{"formula": "reaction Rh(hfac)* → Rh* + hfac* on Rh(211)", "case": "hfac: hexafluoroacetylacetonate", "xc": "harmonic transition-state theory on RPBE//rev-vdW-DF2", "remark": "the barrier may be too low, as DFT didn't follow the whole path; the saddle is mainly another motion than the bond's breaking", "log10 k_f(200 °C) in s⁻¹": 7.2, "log10 k_f(300 °C) in s⁻¹": 8.3, "log10 k_f(400 °C) in s⁻¹": 9.0, "300 °C reverse rate constant per site at unit coverages, log10(k/s⁻¹)": 12.3}